DFT results

compound & system & theory & remark & binding energy (positive if bound) relative to 2 separate atoms of interstitial F 5.1 Å into the Al0.25Ga0.75N (Fermi level at the VBM of Al0.25Ga0.75N) [eV] \\
\hline
N-vacancy–2F complex near the interface of an Al₂O₃ overlayer on Al₀.₂₅Ga₀.₇₅N(0001) & Al₂O₃/Al₀.₂₅Ga₀.₇₅N interface 1, gallium-polar (0001) orientation of the Al₀.₂₅Ga₀.₇₅N, 1.5 Å into the Al₀.₂₅Ga₀.₇₅N & HSE06 & one site in one model; the defect moves or rebonds away from this site; a lower state of another sort isn't counted; includes a wider rearrangement of the stack; not checked against measurements & 7.61 \\